r²SCAN+U predicts that Li4Mn3Sb(PO4)4 (space group P1) has a spontaneous magnetization of 0.14 T.
r²SCAN with hybrid band edges gives the InGaP2–amorphous TiO1.71N0.19 interface (remark: a learned potential made the glass; this method failed its lab check) a conduction-band offset (TiO1.71N0.19 minus InGaP2) of 0.478 eV.
r²SCAN+SOC gives tetragonal V3Cr2Fe (space group No. 123) an anisotropy constant K of 0.028 MJ/m³ and a magnetocrystalline anisotropy energy of 0.0022 meV per magnetic atom.
r²SCAN gives orthorhombic La3Pt2Zn9 (space group No. 71) a V_zz(Pt) of 26.9 ×10²¹ V/m² and an EFG asymmetry parameter η at the Pt site of 0.74.
r²SCAN gives monoclinic NaAg2TeCl8 (space group No. 10) a T_CW of 183 K, a spin-wave exchange stiffness D of 108 meV Å² and an exchange stiffness constant of 0.14 pJ/m.
r²SCAN+rVV10 gives monoclinic Ba3In2As4 (space group No. 12) a 298 K rms displacement ⟨u_c²⟩^(1/2) of arsenic atoms of 0.110 Å.
r²SCAN with HSE06 band edges gives a GdSi contact to InGaP2(001) (remark: this method failed a lab check: a barrier's change between two contacts on one III–V crystal; this method failed a lab check: a barrier's change between two nitrides or other such compounds on Si or Ge; 4f levels left out) a barrier height Φ_Bn of 0.53 eV and a barrier height Φ_Bp of 1.21 eV.
r²SCAN predicts that a neutral Zn vacancy in ZnInGaO4 (space group Cmcm) (Zn-rich) (remark: ends as another defect, in which one Ga atom has moved into the empty site) has a formation enthalpy of 5.5 eV.